Q: What does LDA give for a neutral Ir-site vacancy (V_Ir) (next to 4 Ir and 6 Si) in monoclinic Ir3PtNi4Si8 in Pm, monoclinic (32-atom supercell, referenced to the pure elements) (remark: doubtful: it includes the strain energy of another functional's geometry)?
A: The defect formation energy is 1.94 eV.

Q: What does PBEsol give for a neutral Te-on-Pd antisite defect (Te_Pd) in rhombohedral Pd2Te3 in R-3m, rhombohedral (Te-rich limit, 35-atom supercell)?
A: The defect formation energy is -0.07 eV.

Task: estimate the HSE06 result for a neutral C-site vacancy (V_C) (site 6 of 6) in trigonal W3MoSi2C6 in P3m1, trigonal (48-atom supercell, referenced to the pure elements) (remark: doubtful: it includes the strain energy of another functional's geometry).
Answer: defect formation energy -0.23 eV

Q: What does HSE06 give for a neutral Ru-site vacancy (V_Ru) in rhombohedral Sc4RuCu2Zn in R-3m, rhombohedral (32-atom supercell, referenced to the pure elements) (remark: doubtful: it includes the strain energy of another functional's geometry)?
A: The defect formation energy is 2.27 eV.

Q: What does HSE06 give for a neutral Ti-site vacancy (V_Ti) (next to 5 C and 1 N) in tetragonal Ti2NbC2N in I4mm, tetragonal (30-atom supercell, referenced to the pure elements) (remark: doubtful: it includes the strain energy of another functional's geometry)?
A: The defect formation energy is 6.40 eV.

Q: What does r2SCAN give for a neutral Pd-on-La antisite in LaPd7 in Fm-3m (32-atom cell, Pd-rich)?
A: The defect formation energy is 0.74 eV.

Q: What does PBEsol give for a neutral N vacancy (site 3 of 4) in TaNb4CN4 in I4mm (50-atom cell, from the pure elements)?
A: The defect formation energy is 1.70 eV.

Task: estimate the PBEsol result for a neutral La vacancy (next to 3 Pt and 4 Zn) in La4Pt3Zn in Pmm2 (32-atom cell, from the pure elements).
Answer: defect formation energy 2.53 eV

Q: What does PBEsol give for a neutral Au-on-Al antisite defect (Au_Al) (5-fold site) in tetragonal BaAuAl6 in P4/mmm, tetragonal (32-atom supercell, referenced to the pure elements)?
A: The defect formation energy is -1.24 eV.

Q: What does SevenNet-l3i5 (machine-learned potential) give for a neutral Co-on-Zr antisite defect (Co_Zr) in rhombohedral Zr2IrCo in R-3m, rhombohedral (32-atom supercell, referenced to the pure elements)?
A: The defect formation energy is 1.13 eV.

Q: What does r2SCAN give for a neutral C-site vacancy (V_C) (next to 1 Ta, 2 W and 3 Zr) in monoclinic Zr2TaWC4 in P2/m, monoclinic (32-atom supercell, referenced to the pure elements)?
A: The defect formation energy is 0.42 eV.

Task: estimate the r2SCAN result for a neutral Se-site vacancy (V_Se) (next to 2 Sr and 3 Y) in monoclinic SrYAgSe3 in C2/m, monoclinic (36-atom supercell, referenced to the pure elements).
Answer: defect formation energy 3.54 eV

Task: estimate the TPSS result for a neutral Hf vacancy (site 2 of 3) in Hf2SnGeO8 in Pmmm (24-atom cell, from the pure elements) (remark: doubtful: it includes the strain energy of another functional's geometry).
Answer: defect formation energy 16.83 eV

Task: estimate the PBEsol result for a neutral Te self-interstitial (Te_i) in rhombohedral La2PTe in R3m, rhombohedral (28-atom supercell, referenced to the pure elements).
Answer: defect formation energy 1.00 eV

Q: What does r2SCAN give for a neutral In vacancy in Sr3InO in Pmma (30-atom cell, from the pure elements)?
A: The defect formation energy is 1.41 eV.

Q: What does PET-OMat-S (machine-learned potential) give for a neutral Ir vacancy (next to 2 Mg and 10 Zn) in Mg2Ir3Zn6 in C2/m (33-atom cell, from the pure elements)?
A: The defect formation energy is 0.97 eV.

Q: What does MS-PBEl give for a neutral Co-on-Mg antisite defect (Co_Mg) in rhombohedral MgCo2BiO6 in R3, rhombohedral (40-atom supercell, referenced to the pure elements) (remark: doubtful: it includes the strain energy of another functional's geometry)?
A: The defect formation energy is 3.97 eV.

Task: estimate the SOGGA result for a neutral Cu-site vacancy (V_Cu) (next to 1 Al, 4 Cu and 4 Ti) in tetragonal TiCu2Al in P4mm, tetragonal (48-atom supercell, referenced to the pure elements) (remark: doubtful: it includes the strain energy of another functional's geometry).
Answer: defect formation energy 1.45 eV

Task: estimate the LDA result for a neutral In-site vacancy (V_In) (site 3 of 4) in monoclinic ScIn4GaN6 in Cm, monoclinic (36-atom supercell, referenced to the pure elements) (remark: doubtful: it includes the strain energy of another functional's geometry).
Answer: defect formation energy 6.82 eV

Q: What does PBEsol give for a neutral Mn-site vacancy (V_Mn) (next to 4 Br and 2 S) in monoclinic MnBiS2Br in C2/m, monoclinic (30-atom supercell, referenced to the pure elements) (remark: not the ground state)?
A: The defect formation energy is 0.76 eV.

Task: estimate the r2SCAN result for a neutral Hf vacancy in HfTi2AlN in Cmcm (30-atom cell, from the pure elements).
Answer: defect formation energy 3.91 eV

Q: What does HSE06 give for neutral C at an interstitial site (C_i) in cubic RhPd3 in Pm-3m, cubic (Pd-rich limit, 32-atom supercell) (remark: doubtful: it includes the strain energy of another functional's geometry)?
A: The defect formation energy is 0.20 eV.

Task: estimate the LDA result for a neutral Si-on-C antisite defect (Si_C) in orthorhombic SnSi4C in Imm2, orthorhombic (30-atom supercell, referenced to the pure elements) (remark: doubtful: it includes the strain energy of another functional's geometry).
Answer: defect formation energy -2.39 eV

Q: What does r2SCAN give for a neutral In vacancy in Y6In2CO in Fm-3m (30-atom cell, from the pure elements)?
A: The defect formation energy is 4.77 eV.

Task: estimate the r2SCAN+rVV10 result for a neutral S-site vacancy (V_S) (site 3 of 3) in trigonal NbW2S3Se3 in P3m1, trigonal (36-atom supercell, referenced to the pure elements).
Answer: defect formation energy 3.93 eV

Q: What does r2SCAN give for a neutral As-site vacancy (V_As) (site 2 of 2) in monoclinic Ga6AlP5As2 in Cm, monoclinic (42-atom supercell, referenced to the pure elements)?
A: The defect formation energy is 3.78 eV.

Task: estimate the PBEsol result for a neutral B-site vacancy (V_B) (site 1 of 3) in orthorhombic Ta2NbMoB4 in Amm2, orthorhombic (24-atom supercell, referenced to the pure elements).
Answer: defect formation energy 2.46 eV

Q: What does r2SCAN+rVV10 give for a neutral Al-on-Co antisite (site 3 of 3) in TaMoCo5Al in Amm2 (32-atom cell, from the pure elements)?
A: The defect formation energy is -0.05 eV.

Task: estimate the WC result for a neutral Nb-on-Sc antisite defect (Nb_Sc) in rhombohedral Sc6NbO12 in R-3, rhombohedral (38-atom supercell, referenced to the pure elements) (remark: doubtful: it includes the strain energy of another functional's geometry).
Answer: defect formation energy -2.41 eV

Q: What does PBEsol give for neutral H at an interstitial site (H_i) in tetragonal Nb5Pd2 in I4/mmm, tetragonal (Nb-rich limit, 35-atom supercell)?
A: The defect formation energy is -0.39 eV.

Q: What does PBEsol give for a neutral Al-site vacancy (V_Al) (5-fold site) in tetragonal CaAgAl6 in P4/mmm, tetragonal (32-atom supercell, referenced to the pure elements)?
A: The defect formation energy is 0.87 eV.

Task: estimate the PBEsol result for a neutral N-site vacancy (V_N) (site 4 of 5) in monoclinic Hf3TiN4 in C2/m, monoclinic (48-atom supercell, referenced to the pure elements).
Answer: defect formation energy 3.25 eV